Simulation summary

- Ru [No. 194], Re substituting for Ru at the unstable stacking fault for 1/3[1̄21̄0] slip on (101̄0): PBEsol on r²SCAN geometries (remark: not checked against measurements; the reference site may not be converged) segregation energy at the site closest to the fault plane (negative = bound) -0.023 eV, ΔE_seg (most favorable site near the fault, negative = segregation favored) -0.068 eV
- Ag [No. 225], B interstitial at the (111) ISF: PBEsol on rescaled r²SCAN geometries (VASP) (remark: not checked against measurements) segregation energy at the lowest-energy site in the fault (negative = bound) -0.158 eV